DFT results

Within LAK, orthorhombic ZrTi3Si4 (Pmmm, #47) (remark: doubtful: it includes the strain energy of another functional's geometry) is found to have a formation energy per atom of -0.39 eV per atom. Within DFT (PBEsol), monoclinic CoNiAl2 (Pm, #6) (ε_biax = +0.8% in the (001) plane) is found to have a first-shell Co bond distance (max.) of 3.035 Å and a lattice strain perpendicular to the (001) planes of -0.437 %. tetragonal K2OsH5Br (I4mm, #107) was studied in RPBE (remark: not the ground state), where its formation energy per atom equals -0.28 eV per atom. BaSrHf2O6 (P4/mmm) (+4.5% shear strain between [001] and [110]) was studied in DFT (PBE) (remark: doubtful: the result may have an error that comes from the set-up or the analysis), where its average electron effective mass equals 0.48 m₀. orthorhombic AuCoSn2 (Imm2, #44) was studied in PET-OMat-S (machine-learned potential), where its Hill shear modulus equals 27.29 GPa and its VRH Young's modulus equals 74.75 GPa. BN (Fmm2) (+1.5% biaxial strain in the (010) plane) was studied in HSE06@PBE, where its calculated electronic band gap equals 4.57 eV. As measured, unstrained BN (phase not stated) has a band gap of 5.8 eV (298 K). CO2 (C2) (-3% biaxial strain in the (001) plane) was studied in DFT (PBEsol), where its lattice constant a equals 5.879 Å, its b-axis lattice constant equals 9.692 Å, its unit cell dimension c equals 4.049 Å, its density ρ equals 2.751 g/cc, its mean distance to the closest neighbouring atom equals 1.380 Å and its minimum first-shell coordination distance d_min of C equals 1.367 Å. As measured, unstrained CO2 (solid, Pa-3) has a density of 1557 kg/m³, or 1.557 g/cm³ (198 K). Within PBE+U, tetragonal SrFeNO2 (P4/mmm, #123) (at 7.5 gigapascals) is found to have a D(E) averaged from about 0.2 eV below to about 0.2 eV above EF of 0.362 states/eV per atom, a DOS spin polarization near EF of 87.49 % and a maximum atom-resolved spin moment of 3.355 Bohr magnetons. Within DFT (PBEsol), trigonal MgNi2O3 (P-3m1, #164) (ε_biax = -3% in the (0001) plane) (remark: doubtful: the gap is so narrow that the bands may be inverted) is found to have an average electron effective mass of 1.01 m₀. cubic CaLaFe2O6 (Fm-3m, #225) was studied in DFT (PBE), where its formation energy per atom equals -2.19 eV per atom. Fe3Mn2Ni7 (Pmmm) was studied in MACE-MPA-0 (machine-learned potential), where its Hill shear modulus equals 98.03 GPa and its VRH Young's modulus equals 247.8 GPa. tetragonal Ba3Au2O6 (I4/mmm, #139) was studied in MACE-MPA-0 (machine-learned potential), where its min. optical phonon freq. at Γ (imag. as negative) equals 45.24 cm^-1. Within DFT (r2SCAN), orthorhombic RuCoPdNi (Pmmm, #47) is found to have a D(E) averaged from about 0.2 eV below to about 0.2 eV above EF of 0.442 states/eV per atom, a Fermi-surface average of vF of 4.901 10⁵ m/s, a DOS spin polarization near EF of -29.15 % and a maximum atom-resolved spin moment of 2.256 Bohr magnetons. trigonal YSc2N3 (P-3m1, #164) was studied in PET-MAD-S 1.6 (machine-learned potential), where its elastic stiffness c44 equals 146.3 GPa, its Hill-averaged Poisson ratio equals 0.171, its longitudinal wave speed cL in a polycrystal equals 8.579 km/s, its transverse elastic wave velocity in the polycrystal equals 5.402 km/s and its θD^el equals 765.0 K. Within revPBE, tetragonal BaSrTi2O6 (P4/mmm, #123) (constrained to the BaSrHf2O6 lattice) (remark: doubtful) is found to have a hole conductivity effective mass (directional harmonic mean) of 1.294 m₀. Within PBE+U, SrCrSi3O9 (Cc) is found to have a formation energy per atom of -3.03 eV per atom.